| formula | case | functional | remark | result |
|---|---|---|---|---|
| bare AlN(10-10) | surface Al atom (bonded to 3 N, and to F of the adsorbate; level with the adsorbate-free surface's top heavy atom; Al-N 1.81 to 1.90 Å, Al-adsorbate F 1.82 Å; one of 2 alike) beside intact adsorbed WF6, coverage 1.08 per nm² | PBEsol ΔSCF on r2SCAN+rVV10 geometries | its lab check passed, but had no case like this; partly dissociated, with a bond stretched by over 18%; at best metastable, as a reacted form is lower | core-level Al 2p3/2 binding-energy shift (relative to the substrate's own line) 0.83 eV |
| bare amorphous Al2O3 | surface Al atom (bonded to 3 O, and to S of the adsorbate; level with the adsorbate-free surface's top heavy atom) beside reacted H2S (split into SH (on Al) and H (on O)), coverage 0.90 per nm² | HSE06 ΔSCF on r2SCAN+rVV10 geometries | its lab check passed, but had no case like this; one small patch, and a learned potential made the glass; other products may be lower | core-level Al 2p3/2 binding-energy shift (relative to the substrate's own line) -0.43 eV |
| bare NiAl(110) | Al atom (bonded to H and N, and to 2 Ni of the surface) of intact adsorbed AlH3(NMe3), coverage 1.08 per nm² | r2SCAN ΔSCF on r2SCAN+rVV10 geometries | not checked against measurements | core-level Al 2p3/2 binding-energy shift (relative to Al bonded to 3 H and N in gaseous AlH3(NMe3), after adding the adsorbate-free surface's work function) -0.41 eV; initial-state part of the Al 2p3/2 shift (relative to Al bonded to 3 H and N in gaseous AlH3(NMe3), after adding the adsorbate-free surface's work function) 2.44 eV; final-state (screening) part of the Al 2p3/2 shift (relative to Al bonded to 3 H and N in gaseous AlH3(NMe3), after adding the adsorbate-free surface's work function) -2.85 eV |
| pristine RuAl(110) | Al atom (bonded to 3 Cl, and to 2 Ru and Al of the surface) of intact adsorbed AlCl3, areal coverage of 1.00 per square nanometer | RPBE ΔSCF on r2SCAN+rVV10 geometries | not checked against measurements; at best metastable, as a reacted form is lower | core-level Al 2p3/2 binding-energy shift (relative to Al bonded to 3 Cl in gaseous AlCl3, after adding the adsorbate-free surface's work function) -3.94 eV |